DFT results

the reaction Ru(C6H6)(chd)* → Ru(cyclo[CH2CHCHCHCHCH])(C6H6)* + H* on Ru/Si-terminated CsCl-type RuSi(110) (chd: 1,3-cyclohexadiene) was studied in harmonic transition-state theory on RPBE//rev-vdW-DF2 (remark: the reactant is unbound in this method, so this means little), where its log10 k_f(200 °C) in s⁻¹ equals 3.0, its log10 k_f(300 °C) in s⁻¹ equals 4.5 and its log10 k_f(400 °C) in s⁻¹ equals 5.6.

Within r²SCAN on r²SCAN+rVV10 geometries, a C atom (bonded to 3 H and N; one of 2 alike) of intact adsorbed 1,3-dimethylimidazol-2-ylidene on HfO₂ (amorphous, 6.7 surface OH per nm²) (surface coverage 0.84 nm⁻²) (remark: one small patch, and a learned potential made the glass) is found to have a ground-state QTAIM charge of C of 0.31 e, a Q_Bader of C (final state, incl. core-hole charge) of -0.74 e, an adsorbate Bader electron gain in the core-hole state (overstates charge transfer) of 0.11 and a max–min spread in initial-state C 1s chemical shifts among like atoms of 0.05 eV.

Nd-doped Pbcn HfO₂ (6.25 cat.% Nd) with compensating O vacancies on 1.56% of O sites (zero pressure, one Hf₃₀Nd₂O₆₃ SQS) was studied in r²SCAN+rVV10 (remark: not checked against measurements), where its energy referenced to the polar Pca21 structure equals 81.7 meV per formula unit.

single W adatom on a free-standing pristine 1H-WSe₂ monolayer was studied in rev-vdW-DF2 on r²SCAN+rVV10 geometries (remark: the same calculation in r2SCAN+rVV10 missed its lab check; a lower state that displaces an atom of the sheet isn't counted), where its maximum binding energy over all sites, relative to the free atom (positive = bound) equals 3.07 eV.

Sn-doped rutile TiO₂ (1 Sn replacing Ti in 8 formula units) (space group C2/m, zero stress) was studied in HSE06 on r²SCAN+rVV10 geometries (remark: not checked against measurements), where its calculated VBM–CBM gap equals 3.53 eV.

Within r²SCAN+rVV10, free-standing monolayer TiS3 (remark: such values missed their lab check) is found to have an E_V relative to E_vac of -5.59 eV.

Within rev-vdW-DF2, adsorbed CH₂C on β-phase Mo₂N(001) with a mixed Mo–N termination (remark: this method missed its lab check) is found to have an E_form using CH₄ gas and H₂ gas as references of 1.20 eV.

Within optB88-vdW//r²SCAN+rVV10, (cyclopentadienyl)trimethoxohafnium adsorbed on bare Cu(111) slab (lateral cell area: 0.88 nm²) (remark: not checked against measurements) is found to have an adsorption energy for molecular (undissociated) adsorption, negative if favourable of -1.05 eV.

Within r²SCAN ΔSCF, Sn on In's site in zinc-blende InP (space group F-43m) (charge +1, atom: P with 1 Sn at 2.53 Å and 3 In at 2.60 Å, 2.5 Å from the defect) (remark: such values missed their lab check, which had only other elements; one k-point can split like atoms by about 0.3 eV) is found to have a P 2p XPS chemical shift relative to the defect-free host of 0.59 eV, a P 2p initial-state CLS vs. defect-free bulk of 0.61 eV and a core-hole screening component of the phosphorus 2p XPS chemical shift vs. the defect-free crystal of -0.02 eV.

gaseous TaCl5 (10 Pa in N₂ diluent (100 Pa)) was studied in unimolecular rate theory on CCSD(T)//PBE0-D3(BJ) (remark: the same calculation in ωB97M-V missed its lab check on main-group rates), where its common logarithm of the upper bound to the total one-step unimolecular thermal decomposition rate in s⁻¹ at 100 °C equals -30.9, its common logarithm of the upper bound to the total one-step unimolecular thermal decomposition rate in s⁻¹ at 200 °C equals -20.7, its common logarithm of the upper bound to the total one-step unimolecular thermal decomposition rate in s⁻¹ at 300 °C equals -14.1, its common logarithm of the upper bound to the total one-step unimolecular thermal decomposition rate in s⁻¹ at 400 °C equals -9.5 and its lower-limit temperature for total one-step unimolecular decomposition at 0.01 s⁻¹ equals 705 °C.

Within RPBE on rescaled rev-vdW-DF2 geometries, a single As dopant replacing a host atom 4.3 Å under the Rh(111) surface (remark: the same calculation in rev-vdW-DF2 missed its lab check on pure metals) is found to have a ΔE for host + AsH₃(g) → host with As in place of one Rh + 3/2 H₂(g) + Rh(s) of -0.33 eV.

Cu solute atom in the Σ9 (221)/[11̄0] symmetric tilt GB of face-centred cubic Al (0.96 nm² per solute atom) was studied in r2SCAN (remark: not checked against measurements), where its energy change on moving the solute from a substitutional site in bulk Al to the free-surface site where cleavage leaves it equals 0.22 eV.

Within rev-vdW-DF2, Ru ad-cluster of 3 atoms on a freestanding MoS₂ sheet one layer thick, lacking one in 16 of its top S atoms (lowest-energy isomer identified, without surface reaction) (remark: the same calculation in r2SCAN+rVV10 missed its lab check; each separated part has a vacancy of its own) is found to have a cluster binding energy per atom vs. separated adatoms on the surface (positive = bound) of -0.17 eV and a detachment energy of one atom to an isolated adatom of -0.09 eV.

A Si dangling bond (backed by three Si, a centre of the Pb family) near the interface of Si₄O₅N₂ layer on Si(001) (0.9 Å into the Si from interface 1, total charge 0, reaction: Si-H + HF → Si-F + H2) was studied in RPBE + transition-state theory with a kT/h prefactor (remark: one path at one site in one model; not checked against measurements), where its decadic logarithm of the ZPVE-corrected rate constant of the reverse reaction in s⁻¹ at 125 °C equals -9.3 and its decadic logarithm of the ZPVE-corrected rate constant of the reverse reaction in s⁻¹ at 400 °C equals 0.0.

Si₂H₆/NbSi₂(101̄2) (Si-terminated) was studied in detailed balance with unit sticking on optB88-vdW//rev-vdW-DF2 (remark: the same calculation in rev-vdW-DF2 missed its lab check on binding energies; some starts fell apart, so it may be short-lived), where its log10 k_des (s⁻¹) at 200 °C equals 8.0, its log10 k_des (s⁻¹) at 300 °C equals 9.5 and its log10 k_des (s⁻¹) at 400 °C equals 10.5.

Within r²SCAN+rVV10 on rev-vdW-DF2 geometries, an ordered monolayer of the sulfonic acid C18H38O3S (R-SO3H → RSO3* + ½ H2, R = octadecyl) on bare Co(0001) (3.81 molecules per nm², 1 per cell) (remark: this kind of calculation missed its lab check; such changes were mostly too negative) is found to have an overlayer-induced change in work function ΔW of -0.58 eV.

Dy-doped, O-deficient tetragonal Hf₀.₅Zr₀.₅O₂ (P42/nmc) with Dy on 18.8% of cation sites and compensating vacancies on 4.69% of O sites (zero pressure, one Hf₁₃Zr₁₃Dy₆O₆₁ SQS) was studied in r²SCAN+rVV10 (remark: the tetragonal cell is distorted, and is tetragonal only on average; nearer to cubic than to tetragonal), where its average Z*_Born(Dy) equals 3.99 e, its average Z*_Born(Hf) equals 5.25 e, its average Z*_Born(Zr) equals 5.34 e and its average Z*_Born(O) equals -2.65 e.

the gas-phase dissociation SiF(NHMe) → SiF + NHMe was studied in ωB97M-V//ωB97X-D3(BJ) (remark: not checked against measurements), where its energy required to break the bond at T = 0 K equals 4.44 eV.

Within DD-r²SCAN, Pt at a substitutional site (Pt_Ge) in diamond-cubic Ge (space group Fd3̄m) (spin state with total moment 1 μB for defect charge -1 and 0 μB for defect charge -2) (remark: the spin is unsure; the carrier changes its orbital on the way; such barriers missed their lab check, and real ones can be far lower) is found to have a classical barrier for electron capture at charge state -1 (configuration-coordinate diagram) of 0.01 eV, a Marcus electron-capture barrier, q = -1 of 0.01 eV and a hole capture barrier from Marcus theory (initial charge state -2) of 0.92 eV.

Within r²SCAN+rVV10, vacancy-compensated Er-doped Pca2₁ Hf₀.₅Zr₀.₅O₂, Er on 6.25% of cation sites and vacancies on 1.56% of O sites ((001)-oriented film at 0% biaxial strain, single Hf₁₅Zr₁₅Er₂O₆₃ special quasirandom structure) is found to have a density ρ of 8.264 g cm⁻³ and an effective polar phonon frequency of 304 1/cm.

Interstitial C in β-Ga2O3 (space group C2/m) (net spin 0 μB at charge 0 and 1 μB at charge -1, in a metastable form at charge 0) was studied in HISS, where its ΔQ in the one-dimensional configuration coordinate diagram (0/-1) equals 7.69 amu^½ Å and its largest atomic displacement between the 0 and -1 charge states equals 1.34 angstrom.

the gas-phase reaction Ru(C6H6)(C4H6) → Ru(C6H6) + butadiene (C4H6: butadiene) was studied in a collision-limit estimate on PBE0-D3(BJ) (remark: not checked against measurements), where its upper-bound log10 k(p→∞) at 200 °C, with k in s⁻¹ equals -17.6, its upper-bound log10 k(p→∞) at 300 °C, with k in s⁻¹ equals -11.0 and its upper-bound log10 k(p→∞) at 400 °C, with k in s⁻¹ equals -6.4.

Within PBE0-D3(BJ), the gas-phase reaction SnCl3(NHtBu) → SnCl3 + NHtBu is found to have an interatomic distance from tin to the nitrogen atom of the leaving ligand in the reactant of 1.991 angstrom, a Σ(Wiberg-Mayer bond orders) to the leaving ligand of 0.87, a relaxed force constant of the cleaved bond, before cleavage of 280 N/m, a Bader fragment charge of the leaving ligand before dissociation of -0.41 e and a ΔE_elec for dissociation into unrelaxed fragments of 282 kJ mol⁻¹.

Within r²SCAN on HSE06 geometries, B on Si's site next to interstitial Si in diamond cubic Si (space group Fd-3m) (charge 0, spin 1/2, about Cs symmetry, nucleus: Si with 4 Si at 2.35 to 2.36 Å, 5.61 Å from the atom with the most spin, mean of 2 alike) (remark: this charge is never the stable one; the isotropic part lacks core polarization) is found to have a ²⁹Si isotropic hf coupling (A_xx + A_yy + A_zz)/3 of -24.2 MHz and an axial component b of the ²⁹Si hyperfine tensor (A∥ = a + 2b) of -2.33 MHz.

amorphous indium gallium oxide (In:Ga = 1:5 in atomic ratio) with interstitial oxygen (site whose q = 0 relaxed structure is a peroxide, Ga–O distances 1.93 and 2.01 Å to one O and 1.94 and 2.18 Å to its partner, n-type limit with E_F at the CBM, ½O₂ reservoir) was studied in HISS (remark: a learned potential made the glass; not checked against measurements, and a related check on crystals missed; one site in one model), where its formation energy of the defect in the 0 charge state equals 0.93 eV and its formation energy of the defect in the -2 charge state equals -2.76 eV.

A C atom (in C2H5; bonded to 2 H and C, and to Si of the surface) of reacted GaEt3 (split into C4H10Ga (on Co and Si) and C2H5 (on Si)) on clean CoSi₂(111) surface with Si–Co–Si trilayer termination (surface coverage 0.91 nm⁻²) was studied in r²SCAN ΔSCF on r²SCAN+rVV10 geometries (remark: its lab check passed, but had no case like this; other products may be lower), where its E_B(C 1s) (E_F = 0, calibrated to one experimental line) equals 283.27 eV.

pseudomorphic Ag on Ti(0001) (1 monolayer) was studied in r²SCAN+rVV10 (remark: the slab's magnetism may be an artefact), where its Φ equals 3.73 eV, its shortest interfacial bond length to substrate Ti equals 2.84 angstrom, its surface-layer spin moment per atom, magnitude, from Hirshfeld analysis equals 0.00 μB and its ε_d − E_F (top layer) equals -4.81 eV.

Within B2GP-PLYP-D3(BJ)//ωB97X-D3(BJ), dissociative ionization of gas-phase POCl₂ by electron impact to give PCl₂⁺ + O + 2e⁻ (remark: not checked against measurements) is found to have a thermodynamic threshold energy at 0 K of 13.38 eV.

A Zn atom (bonded to 4 O; 3.86 Å from the defect) at an O vacancy holding one H (charge -1; as H on metal; the missing O was bonded to 2 In and 1 Zn; nearest metals Zn at 1.8 Å, In at 2.3 Å, In at 2.3 Å, Ga at 3.2 Å and Ga at 3.7 Å) in low-density non-crystalline InGaZnO₄ (mass density 4.75 g/cm³) was studied in r2SCAN (remark: not checked against measurements; a learned potential made the glass; metals trap two of the electrons, and in HSE06 such forms are almost never as stable as charge +1; without the cell's charged background, about 0.2 eV higher per unit of positive charge; with the core hole its sign may differ), where its ΔE_B(Zn 1s, initial state) with respect to the pristine-film Zn average equals -1.03 eV and its change in the atom's initial-state Zn 1s binding energy on introducing the defect equals -0.26 eV.

Within r2SCAN, an Ru atom inserted into amorphous MgSiO₃ (q = +3, average of the lowest-energy sites of the cells) (remark: a learned potential made the glass) is found to have a Bader charge of Ru of 1.54 e and a net magnetic moment (spin) of 1 μB.

Within HSE06, a regular Zn-O bond near the interface of amorphous HfO2 on amorphous InGa3Zn2O8 (0.3 Å into the amorphous HfO2 from interface 1, total charge 0, reaction: Zn-O + H2O → Zn-OH + H-O) (remark: one path at one site in one model; an end point may not be fully relaxed; not checked against measurements) is found to have a barrier for the forward reaction of 1.12 eV.

water-induced Si–O bond scission in aqueous Si(OSiH₃)(OH)F-OSiH₃ (a molecular model of SiO₂) (3 additional explicit water molecules, pure water, associative mechanism) was studied in ωB97M-V/SMD//B3LYP-D4 (remark: this method missed its lab check), where its Gibbs free energy barrier at 25 °C (largest rise from the reactants or any preceding minimum) equals 58.2 kJ mol⁻¹ and its per-bond log10 TST rate (rate in s⁻¹) in water alone at T = 25 °C equals 2.6.